First-principles data

We ran PBEsol+D3(BJ) on MgB2Cl8 (P-3m1) (remark: doubtful: it includes the strain energy of another functional's geometry) and found that its heat of formation is -1.13 eV/atom.
We ran LAK on PdCu3InBi (P-6m2) (remark: doubtful: it includes the strain energy of another functional's geometry) and found that its heat of formation is 0.16 eV/atom.
We ran GGA-PBE on ScCuOTe (Pmm2) and found that its heat of formation is -1.42 eV/atom.
When InAuB2C2 (P-3m1) is calculated with rVV10, the heat of formation is 0.41 eV/atom.
When BaZnC2O6 (R-3m) is calculated with PBEsol+D3(BJ), the heat of formation is -1.94 eV/atom.
When SnCd2SeTe2 (P-3m1) is calculated with LDA, the heat of formation is -0.33 eV/atom.
We ran LDA on the Au-Cu compound Au7Cu (C2/m) (remark: doubtful: it includes the strain energy of another functional's geometry) and found that its heat of formation is 0.02 eV/atom.
We ran GGA-PBEsol on the barium lead tin selenide BaPbSn2Se6 (P4/mmm) and found that its heat of formation is -0.47 eV/atom.